With r²SCAN, we obtain for oxygen-site arsenic in bromellite (beryllium oxide) (neutral, 1 unpaired electron) an As off-centering distance d_off of 0.07 Å.